{"formula": "BiSiTe3", "sg": "P-31m", "xc": "r²SCAN's bands fitted to HSE06's (with spin-orbit coupling)", "electronic band gap used (HSE06 hybrid functional, spin-orbit effects included) [eV]": 0.34}
{"formula": "CsPN₂", "sg": "No. 15", "xc": "r²SCAN's bands fitted to HSE06's (with spin-orbit coupling)", "electronic band gap used (HSE06 hybrid functional, spin-orbit effects included) [eV]": 4.71}
{"formula": "In₂TeSe₂", "sg": "No. 109", "xc": "r²SCAN's bands fitted to HSE06's (with spin-orbit coupling)", "electronic band gap used (HSE06 hybrid functional, spin-orbit effects included) [eV]": 2.02}
{"formula": "NiCuSbS₃", "sg": "No. 19", "xc": "r²SCAN's bands fitted to HSE06's (with spin-orbit coupling)", "electronic band gap used (HSE06 hybrid functional, spin-orbit effects included) [eV]": 1.31}
{"formula": "In₂Ba₃Te₂S₄", "sg": "No. 44", "case": "temperature: 900, bands: hse06, carriers: holes, doping: 19", "xc": "r²SCAN's bands fitted to HSE06's (with spin-orbit coupling)", "electronic band gap used (HSE06 hybrid functional, spin-orbit effects included) [eV]": 2.20}
{"formula": "Ga₂SiS", "sg": "No. 122", "case": "temperature: 900, bands: hse06, carriers: holes, doping: 19", "xc": "r²SCAN's bands fitted to HSE06's (with spin-orbit coupling)", "electronic band gap used (HSE06 hybrid functional, spin-orbit effects included) [eV]": 2.07}
{"formula": "ScCu₂YTe₄", "sg": "No. 10", "xc": "r²SCAN's bands fitted to HSE06's (with spin-orbit coupling)", "electronic band gap used (HSE06 hybrid functional, spin-orbit effects included) [eV]": 0.49}
{"formula": "In7AlAs8", "sg": "F-43m", "xc": "r²SCAN's bands fitted to HSE06's (with spin-orbit coupling)", "electronic band gap used (HSE06 hybrid functional, spin-orbit effects included) [eV]": 0.63}
{"formula": "Mg2InPN4", "sg": "Pmn21", "xc": "r²SCAN's bands fitted to HSE06's (with spin-orbit coupling)", "electronic band gap used (HSE06 hybrid functional, spin-orbit effects included) [eV]": 3.23}
{"formula": "SnZn₂GeP₄", "sg": "No. 82", "xc": "r²SCAN's bands fitted to HSE06's (with spin-orbit coupling)", "electronic band gap used (HSE06 hybrid functional, spin-orbit effects included) [eV]": 1.89}
{"formula": "ilmenite-type SnTiO₃", "xc": "r²SCAN's bands fitted to HSE06's (with spin-orbit coupling)", "electronic band gap used (HSE06 hybrid functional, spin-orbit effects included) [eV]": 1.71}
{"formula": "TlCsTe₅", "sg": "No. 63", "xc": "r²SCAN's bands fitted to HSE06's (with spin-orbit coupling)", "electronic band gap used (HSE06 hybrid functional, spin-orbit effects included) [eV]": 0.56}
{"formula": "CeOBr₂", "sg": "No. 194", "xc": "r²SCAN's bands fitted to HSE06's (with spin-orbit coupling)", "electronic band gap used (HSE06 hybrid functional, spin-orbit effects included) [eV]": 1.76}
{"formula": "ZrI2", "sg": "R3m", "xc": "r²SCAN's bands fitted to HSE06's (with spin-orbit coupling)", "electronic band gap used (HSE06 hybrid functional, spin-orbit effects included) [eV]": 0.78}
{"formula": "In₂ZnGeN₄", "sg": "No. 121", "xc": "r²SCAN's bands fitted to HSE06's (with spin-orbit coupling)", "electronic band gap used (HSE06 hybrid functional, spin-orbit effects included) [eV]": 1.69}
{"formula": "NaAgGa2O4", "sg": "P-3m1", "case": "temperature: 900, bands: hse06, carriers: electrons, doping: 19", "xc": "r²SCAN's bands fitted to HSE06's (with spin-orbit coupling)", "electronic band gap used (HSE06 hybrid functional, spin-orbit effects included) [eV]": 2.83}
{"formula": "Al₂Ag₂Te₃Se", "sg": "No. 5", "xc": "r²SCAN's bands fitted to HSE06's (with spin-orbit coupling)", "electronic band gap used (HSE06 hybrid functional, spin-orbit effects included) [eV]": 1.93}
{"formula": "ZnMg₅O₆", "sg": "No. 12", "xc": "r²SCAN's bands fitted to HSE06's (with spin-orbit coupling)", "electronic band gap used (HSE06 hybrid functional, spin-orbit effects included) [eV]": 5.50}
{"formula": "CdMg₂Se₃", "sg": "No. 36", "case": "temperature: 900, bands: hse06, carriers: holes, doping: 19", "xc": "r²SCAN's bands fitted to HSE06's (with spin-orbit coupling)", "electronic band gap used (HSE06 hybrid functional, spin-orbit effects included) [eV]": 2.85}
{"formula": "Cd₃Mg₂TeS₄", "sg": "No. 119", "xc": "r²SCAN's bands fitted to HSE06's (with spin-orbit coupling)", "electronic band gap used (HSE06 hybrid functional, spin-orbit effects included) [eV]": 1.68}
{"formula": "AlInLi₂Te₄", "sg": "No. 82", "xc": "r²SCAN's bands fitted to HSE06's (with spin-orbit coupling)", "electronic band gap used (HSE06 hybrid functional, spin-orbit effects included) [eV]": 2.29}
{"formula": "chalcopyrite ZnSiSb₂", "xc": "r²SCAN's bands fitted to HSE06's (with spin-orbit coupling)", "electronic band gap used (HSE06 hybrid functional, spin-orbit effects included) [eV]": 1.02}
{"formula": "ZrAgKTe₃", "sg": "No. 11", "xc": "r²SCAN's bands fitted to HSE06's (with spin-orbit coupling)", "electronic band gap used (HSE06 hybrid functional, spin-orbit effects included) [eV]": 0.45}
{"formula": "CaCd2Te3", "sg": "Cc", "xc": "r²SCAN's bands fitted to HSE06's (with spin-orbit coupling)", "electronic band gap used (HSE06 hybrid functional, spin-orbit effects included) [eV]": 2.06}